DFT results

At the r²SCAN level, orthorhombic Ba₃Pt₂Zn₃ (#63) shows a unscreened plasma energy of free electrons of 2.69 eV, a least unscreened plasma energy over polarisations of 2.41 eV, a lowest plasmon of 8.62 eV, a plasmonic quality −ε1/ε2 at 633 nm of 0.52, a sunlight absorbed by an opaque piece of 44 % and a daylight through a 10 nm film of 40 %.